Computed values

Task: estimate the HSE result for substitutional Ge on the La site neighboring substitutional F on the O site (Ge_{La}–F_{O}) in A-type La2O3 (charge +1, spin 1/2, on the O site with 6 La at a mean 2.73 Å, about Cs symmetry, nucleus: La with 7 O at 2.36 to 2.78 Å, 3.92 Å from the atom with the most spin, mean of 2 alike) (remark: this charge is never the stable one; the isotropic part lacks core polarization).
Answer: principal ¹³⁹La hyperfine value (smallest in size) 7.88 MHz, principal ¹³⁹La hyperfine value (middle in size) 8.10 MHz and principal ¹³⁹La hyperfine value (largest in size) 12.0 MHz